According to PBEsol, the band of the antisymmetric C-H stretch of CH3 bonded to Si (6 modes per cell) at the reacting site before the step O-H* + HfCl4 → O-HfCl3* + HCl on (101) face of α-cristobalite SiO2 bearing 2.4 –OSi(CH3)3 and 2.4 –OH groups per square nanometer (lateral cell size 1.6 nm²) (remark: not checked against measurements; one of several forms of this termination; rough, from few k-points) has an infrared intensity (per cell, summed over both in-plane directions) of 26 km/mol.
According to r2SCAN on r2SCAN+rVV10 geometries, the adsorbed product of the step Ge-H* + SiH(NMe2)3 → Ge-SiH(NMe2)2* + HNMe2 on Ge(100)-(2×1), with one H on each dimer atom (coverage 0.78 per nm²) (remark: the product may have lower forms) has a shift of the vacuum level by the adsorbate (relative to the adsorbate-free surface) of -0.45 eV.
According to r2SCAN+rVV10 on rescaled r2SCAN geometries, Br bound to the Si vacancy in hexagonal VSi2 in P6_222 (Br coordination: 5 V + 9 Si) (remark: not checked against measurements; the lowest interstitial has a host atom off its site, which may take a high barrier to reach; in the undisturbed crystal it would dissolve less, bind to vacancies much more strongly and perhaps move faster) has a binding energy of interstitial Br to the vacancy (positive if they attract, without zero-point energy) of 6.87 eV and a binding energy of interstitial Br to the vacancy (positive if they attract, with zero-point energy from r2SCAN) of 6.87 eV.
At the r2SCAN on HSE06 geometries level, the N–N complex (N_O–N_O) in monoclinic InGaZnO4 in P2/m (Ga and Zn ordered in rows, charge +1, spin 1/2, on the O site with 2 Ga and 2 Zn at a mean 1.99 Å and the O site with 2 Ga and 2 Zn at a mean 1.99 Å, about C2h symmetry, nucleus: Ga with 3 O at 1.80 to 1.87 Å and 1 N at 1.85 Å, 1.85 Å from the atom with the most spin, mean of 2 alike) (remark: the isotropic part lacks core polarization; in a test radical the isotropic part was over 25% off the all-electron value) shows an isotropic ⁶⁹Ga hyperfine coupling a of -63.9 MHz and an axial ⁶⁹Ga hyperfine coupling b (A∥ = a + 2b) of 2.13 MHz.